Calculations on a 2D sheet of S1 Sb2 Te2 in Pm (2 layers) with rVV10 (remark: doubtful) yield an orientationally averaged effective hole mass (harmonic average) of 2.161 m₀.
Calculations on Ac4 H4 S1 Se2 Te1 in C2/m with DFT (PBEsol) yield an orientationally averaged effective hole mass (harmonic average) of 0.923 m₀ and a formation energy referenced to the P-3m1 phases of Ac2SeTeH2 and Ac2SeSH2 of 25.31 meV/atom.
Calculations on Ag1 Au1 Se1 Si1 Sr1 Te3 in P1 with DFT (r2SCAN) yield an orientationally averaged effective hole mass (harmonic average) of 0.315 m₀, a G_Hill of 7.30 GPa, an aggregate Young's modulus Y (VRH) of 19.08 GPa, an isotropic Poisson ratio (VRH) of 0.306, a longitudinal acoustic velocity (polycrystalline average) of 2.082 km s⁻¹ and a speed of sound (shear waves, polycrystal) of 1.100 km s⁻¹.
Calculations on a sheet of HfZr4Se10 in C2/m (1 layer) with r²SCAN+D3(BJ)-ATM yield an orientationally averaged effective hole mass (harmonic average) of 0.199 m₀.
Calculations on Cd1 Cu2 Si1 Te4 in Pmn2_1 with DFT (r2SCAN) yield an orientationally averaged effective hole mass (harmonic average) of 0.279 m₀.
Calculations on Pb5 S3 Se1 Sn1 Te2 in Cm with MGGAC (remark: doubtful) yield an orientationally averaged effective hole mass (harmonic average) of 0.221 m₀.
Calculations on TiSi2O6 in Cc with DFT (PBEsol) (remark: doubtful) yield an orientationally averaged effective hole mass (harmonic average) of 2.864 m₀.
Calculations on the Cs-Rb-Ag-Bi compound CsRb2Ag3Bi2 in R-3m with DFT (r2SCAN) yield an orientationally averaged effective hole mass (harmonic average) of 0.583 m₀, a G_Hill of 8.84 GPa, an aggregate Young's modulus Y (VRH) of 22.71 GPa, an elastic stiffness constant C11 of 28.55 GPa, an elastic stiffness constant C12 of 11.43 GPa and an elastic stiffness constant C13 of 12.03 GPa.
Calculations on ordered Ba1.5Ca0.5AuO2Cl in Pm with TM yield an orientationally averaged effective hole mass (harmonic average) of 4.301 m₀ and a formation energy referenced to the R-3m phases of Ba2AuO2Cl and Ca2AuO2Cl of 25.05 meV/atom.
With DFT (PBEsol), we obtain for YS2 in C2/m an orientationally averaged effective hole mass (harmonic average) of 1.065 m₀, a G_Hill of 30.34 GPa, an aggregate Young's modulus Y (VRH) of 80.45 GPa, an isotropic Poisson ratio (VRH) of 0.326 and a longitudinal acoustic velocity (polycrystalline average) of 5.541 km s⁻¹.
With DFT (r2SCAN), we obtain for ordered Mg0.8Zn0.2S0.8Te0.2 in Cm an orientationally averaged effective hole mass (harmonic average) of 0.340 m₀.
With r²SCAN+rVV10, we obtain for a sheet of Ga4Se3S in C2/m (3 layers) an orientationally averaged effective hole mass (harmonic average) of 5.382 m₀.